DFT results

rVV10 gives PdSe₂O₅ (C2/c, monoclinic) an average nearest-neighbor distance around Pd (CN = 4) of 2.059 Å.